First-principles data

Calculations on Cu3TaAs2I2 [Cmm2] with r²SCAN yield a theoretical smallest direct gap of 1.042 eV.
With r²SCAN+SOC, we obtain for MgPbSSe [#160] a hole mass (harmonic mean over directions) of 0.297 m_e.
With PBE, we obtain for MgMnF$_4$ [#65] (remark: without LO-TO splitting) a top optical phonon of 473 cm⁻¹.
With PBE+U, we obtain for GdAl$_3$B$_3$ [#194] a largest spin moment on one atom of 6.900 μB.
With PBE, we obtain for 15R-zinc sulfide (-3% biaxial strain in the (0001) plane) a strain normal to the (0001) plane of 1.837 %.
Calculations on ZnCdNb$_2$O$_7$ [#74] with HSE06@PBE yield a theoretical band gap of 3.4 eV.
With HSE06@PBE, we obtain for LiAlH4 [I41/a] a theoretical smallest direct gap of 4.879 eV.
With PBE, we obtain for HfCo$_2$PdSi$_4$ [#6] (-0.75% biaxial strain in the (010) plane) a lattice constant a of 5.955 Å, a lattice constant b of 3.021 Å, a lattice constant c of 6.372 Å, a density of 7.676 g/cm³, a mean distance to the nearest neighbour of 2.380 Å and a shortest distance from Si to its first shell of neighbours of 2.276 Å.